Computed values

As measured, LaCrO3 (perovskite, Pnma) has an ordered moment of 2.8 μB (for Cr). With GGA-PBEsol, we obtain for LaCrO3 (space group R-3c) a largest single-site spin moment (m_max) of 2.529 μ_B.
With WC, we obtain for cubic ordered Mg2Si0.25Ge0.75 (space group Pm-3m) an electron effective mass of 0.23 m_e.
Calculations on the (110) surface of CoPt2Ni (space group Pmmm) (8.7 Å film) with GGA-PBE yield a total magnetic moment per atom of 0.87 μB/atom.
With rev-vdW-DF2, we obtain for tetragonal Sn3CuO4 (space group P4mm) a lattice constant a of 3.845 angstrom, a lattice constant c of 9.047 angstrom, a density of 6.006 g/cc, a mean NN distance of 2.136 angstrom and an average distance from Cu to its 4 nearest neighbors of 1.956 angstrom.
Calculations on a sheet of NbSeSBr2 (space group C2/m) (1 layer) with PBE+D3(BJ) yield an E_f of -0.89 eV per atom.
Calculations on an isolated sheet of monoclinic MoTaS4 (space group Pm) (N = 2 layers) with optB88-vdW (remark: doubtful: the average over energy may be far from the value at the Fermi level itself, and can even change the other way) yield a N(E) within ~0.2 eV of EF of 0.431 states/eV per atom.
Calculations on In on the Cd site in tetragonal ordered Mg0.5Cd0.5SnP2 (space group I-4) (substituted fraction x = 1/4) with GGA-PBEsol yield a lattice constant a of 5.913 angstrom, a lattice constant c of 11.53 angstrom, an average distance from the impurity site to the 4 nearest atoms of 2.563 angstrom and an atomic volume change ΔΩ/Ω0 of 1.018 %.
Calculations on trigonal AlIn2AsSb2(11-20) surface (space group P3m1) (t_film = 9.0 Å) with PET-MAD-S 1.6+D3(BJ) (machine-learned potential) yield a surface formation energy of 0.64 J/m^2.